{"compound": "Cs4Cu3NiF12", "space_group": "Im-3m", "method": "r²SCAN", "total magnetic moment per atom [Bohr magnetons per atom]": 0.05}
{"compound": "FeNiN", "space_group": "P4/mmm", "system": "+1% biaxial strain parallel to (001)", "method": "r²SCAN", "mean density of states in a window of roughly ±0.2 eV centred on EF [states/eV per atom]": 0.600, "mean Fermi velocity ⟨vF⟩ [10⁵ m/s]": 3.017, "near-EF spin polarization [%]": -17.53, "largest single-site spin moment (m_max) [Bohr magnetons]": 2.899}
{"compound": "Ag₃VO₄", "space_group": "C2/c", "method": "r²SCAN", "total magnetic moment per atom [Bohr magnetons per atom]": 0.00}
{"compound": "CrVO4", "space_group": "Cmmm", "method": "GGA-PBEsol", "mean density of states in a window of roughly ±0.2 eV centred on EF [states/eV per atom]": 0.364, "near-EF spin polarization [%]": 96.47, "largest single-site spin moment (m_max) [Bohr magnetons]": 2.200, "experiment": "CrVO4 (CrVO4 type, Cmcm): ordered moment = 2.1 μB (for Cr, neutron diffraction)"}
{"compound": "Nb3Sb", "space_group": "Pm-3n", "system": "-2% biaxial strain in the (111) plane", "method": "r²SCAN+rVV10", "mean density of states in a window of roughly ±0.2 eV centred on EF [states/eV per atom]": 0.479}
{"compound": "IrCo3", "space_group": "Pm-3m", "method": "PW91", "remark": "doubtful", "mean Fermi velocity ⟨vF⟩ [10⁵ m/s]": 2.857}
{"compound": "Pb₃MgSnS₅", "space_group": "I4mm", "method": "LDA", "average volume per atom [A^3/atom]": 23.1}
{"compound": "ordered CrSe₀.₅Te₀.₅", "space_group": "Pmn2₁", "system": "uniaxial [100] strain of +2.4%", "method": "MACE-MPA-0 (machine-learned potential)", "remark": "doubtful", "average volume per atom [A^3/atom]": 21.6}